Sr2Ti3O8 [C2/m, no. 12] | HSE06 hybrid DFT | net spin moment: 0.00 μB per atom
TaIr5 [P4/mmm, no. 123] | r2SCAN+rVV10 | net spin moment: 0.00 μB per atom
YTh3 [C2/m, no. 12] | r2SCAN+rVV10 | net spin moment: 0.00 μB per atom
Ag2SnTe2S [Cmc21, no. 36] | r2SCAN meta-GGA | net spin moment: 0.00 μB per atom
ZnSnSbAs [Cc, no. 9] | r2SCAN+rVV10 | net spin moment: 0.00 μB per atom
LaAsO4 [I41/amd] | r2SCAN+rVV10 | net spin moment: 0.00 μB per atom
LaCu2Sn2 [P4/nmm] | r2SCAN meta-GGA | net spin moment: 0.00 μB per atom
Ca3Al2Ge3O12 [Ia-3d] | r2SCANh | net spin moment: 0.00 μB per atom
Cd4TeSeS2 [I-4] | HSE06 hybrid DFT | net spin moment: 0.00 μB per atom
HgGaSbTe [Pmn21] | r2SCAN+rVV10 | net spin moment: 0.00 μB per atom
Fe7PtN2 [Fm-3m, no. 225] | r2SCAN meta-GGA | net spin moment: 1.95 μB per atom
CdZn2Te3 [Imm2, no. 44] | r2SCAN+rVV10 | net spin moment: 0.00 μB per atom
RbO3 [P21/c, no. 14] | HSEsol (remark: the magnetic order is undecided) | net spin moment: 0.00 μB per atom
BaPd2SbAs [I4/mmm, no. 139] | r2SCAN meta-GGA | net spin moment: 0.00 μB per atom
ZrFe4P2 [P42/mnm, no. 136] | r2SCAN meta-GGA | net spin moment: 1.34 μB per atom
PbLa3O6 [C2/c, no. 15] | HSE06 hybrid DFT | net spin moment: 0.00 μB per atom
PrNi2B2C [I4/mmm] | r2SCAN meta-GGA (remark: 4f moments left out) | net spin moment: 0.00 μB per atom
Ni2BeSi [Fm-3m, no. 225] | r2SCAN meta-GGA | net spin moment: 0.00 μB per atom
spinel HgCr2O4 | r2SCAN+U | net spin moment: 0.86 μB per atom
Rb2PdP2 [Cmcm, no. 63] | r2SCAN meta-GGA | net spin moment: 0.00 μB per atom
Ca2ZnGa7 [C2, no. 5] | r2SCAN meta-GGA | net spin moment: 0.00 μB per atom
LuNiSn4 [Cmmm, no. 65] | r2SCAN meta-GGA | net spin moment: 0.00 μB per atom
NiPt3Si4 [P21/m] | r2SCAN meta-GGA | net spin moment: 0.00 μB per atom
Na2AuZn [C2/m] | r2SCAN meta-GGA | net spin moment: 0.00 μB per atom
V3GaC2 [P63/mmc] | r2SCAN meta-GGA | net spin moment: 0.00 μB per atom
CdInAsS [R3m, no. 160] | r2SCAN meta-GGA | net spin moment: 0.00 μB per atom
La2SnAs [Cmcm] | r2SCAN meta-GGA | net spin moment: 0.00 μB per atom
antiperovskite La3InC | DFT (PBEsol) | net spin moment: 0.00 μB per atom
Th2GeSi [Pmc21] | r2SCAN meta-GGA | net spin moment: 0.00 μB per atom
Mg2ZnSe2S [Cc, no. 9] | r2SCAN meta-GGA | net spin moment: 0.00 μB per atom
NaLuCl4 [Pbcn] | HSE06 hybrid DFT | net spin moment: 0.00 μB per atom
Y3N2 [R-3m, no. 166] | r2SCAN meta-GGA (remark: the magnetic order is undecided) | net spin moment: 0.03 μB per atom